{"formula": "CO on F-precovered Mo(110) (10.7 F/nm²)", "case": "simulation cell of 1.12 nm² in the surface plane", "xc": "r2SCAN+rVV10//rev-vdW-DF2", "remark": "the same calculation in rev-vdW-DF2 missed its lab check on clean surfaces; the layer rearranges into a higher form than its reference, and a lower one may exist; the layer has a lower arrangement that the search missed", "adsorption energy (negative if bound) [eV]": -1.69, "change in adsorption energy from the clean surface (positive if weaker) [eV]": 0.47}
{"formula": "O3 adsorbed on Ru(0001) precovered with 2.0 tmm per nm²", "case": "1.02 nm² cell, tmm: trimethylenemethane", "xc": "optB88-vdW//rev-vdW-DF2", "remark": "the same calculation in rev-vdW-DF2 missed its lab check on clean surfaces; an adsorbed state may be short-lived; it may split as it lands", "adsorption energy (negative if bound) [eV]": -3.23}